With HSE12, we obtain for a (11-20)-oriented Zn2CdSTe2 surface (P3m1) (thickness t = 8.5 Å) a calculated Eg (direct) of 2.783 eV. With HSE06, we obtain for the (10-10) surface of Mg3IrCu2 (P-3m1) (11.4 Å film) a vacuum work function of 3.73 eV. Calculations on VPt3SSe7 (Pm) with N12 yield a N(E) within ~0.4 eV of EF of 0.357 states/eV per atom, a DOS spin polarization near EF of 44.58 % and a largest local magnetic moment (spin contribution) of 1.402 Bohr magnetons. Calculations on a (010)-oriented CaH2PbO2Br2 surface (Cm) (thickness t = 7.8 Å) with r2SCAN yield an IP of 6.17 eV. Calculations on a (110)-oriented Co5Ir4 surface (I4/mmm) (thickness t = 11.0 Å) with r2SCAN yield a γ_surf of 2.63 J/m2. Calculations on a (110)-oriented AuNb3 surface (P4/mmm) (thickness t = 4.8 Å) with r²SCAN+SOC yield a vacuum work function of 4.28 eV. With LDA, we obtain for neutral cadmium on the tin site (Cd_Sn) in Sn2CdPbSe4 (Pmmm) (pure-element reservoirs, 32-atom supercell) (remark: doubtful: it includes the strain energy of another functional's geometry) a ΔEf of 0.16 eV. Calculations on silicon replacing platinum (Si_Pt) in L12 AlPt3 (with 4.17% silicon) with LDA yield a N(E) within ~0.4 eV of EF of 0.421 states/eV per atom. With PBEsol, we obtain for Zn substituting for Mn in MnCo2Ge (Fm-3m) (1 in 8) a N(E) within ~0.4 eV of EF of 0.461 states/eV per atom, a DOS spin polarization near EF of 49.61 %, a net spin magnetisation per cell of 35.04 Bohr magnetons and a largest local magnetic moment (spin contribution) of 2.893 Bohr magnetons. With PBEsol, we obtain for LuY2La2P5 (C2/m) a V/N of 23.6 Å^3/atom. Calculations on Zn2Ag3CuSr4 (Cm) with BEEF-vdW yield a N(E) within ~0.4 eV of EF of 0.554 states/eV per atom and an enthalpy of mixing ΔH_mix from the Immm end members Sr2Cu2Zn and Sr2Ag2Zn of 3.940 meV/atom. With r2SCAN, we obtain for CoPdAg2F6 (P-1) (remark: doubtful) a mh* (harmonic average over directions) of 5.245 m₀. With r2SCAN, we obtain for LuHOSe (P2_1/m) an enthalpy of formation of -2.13 eV/atom. Calculations on magnesium replacing silicon (Mg_Si) (site 9 of 11) in Ge4Si11C (Pm) (on 1 of 22 sublattice sites) with HSE06 (remark: doubtful: the cell, or its vacuum, may be too small for this result) yield a N(E) within ~0.4 eV of EF of 0.047 states/eV per atom. Calculations on MgLaNiAl (Cmc21) with SevenNet-l3i5 (machine-learned potential) yield an enthalpy of formation of -0.41 eV/atom. Calculations on a (110)-oriented SnNiCoZr surface (F-43m) (thickness t = 11.0 Å) with TM yield a N(E) within ~0.2 eV of EF of 0.797 states/eV per atom.